Task: estimate the HSE06 result for Rh substituting for Pd in freestanding pentagonal-structured monolayer PdSe2 (remark: such values missed their lab check).
Answer: transition level above valence band (0/-1) 1.56 eV, transition level below conduction band (0/-1) 0.65 eV and transition level relative to the vacuum level (0/-1) -4.42 eV

Q: What does HSE06 + a hydrogenic model with r2SCAN's band mass give for P on Ti's site in anatase TiO2 in I41/amd (remark: the host's gap is unsure; this method missed its lab check)?
A: The transition level above valence band (+1/0) is 3.68 eV and the transition level below conduction band (+1/0) is 0.00 eV.

Task: estimate the DD-r2SCAN result for O-site N (N_{O}) in β-Ga2O3 (on O bonded to 3 Ga at 1.91 Å on average, magnetization 1 μB per cell at charge +2 and 0 μB per cell at charge +1, not the lowest-energy form at charge +1).
Answer: transition level above valence band (+2/+1) 2.93 eV and transition level below conduction band (+2/+1) 2.61 eV

Task: estimate the DD-r2SCAN result for an interstitial N atom (N_{i}) in zincite (ZnO) (total spin moment of 0 μB in the +3 charge state and 1 μB in the +2 charge state) (remark: the same atoms are lower as another defect; one charge is never the lowest (negative U)).
Answer: transition level above valence band (+3/+2) 0.98 eV and transition level below conduction band (+3/+2) 2.37 eV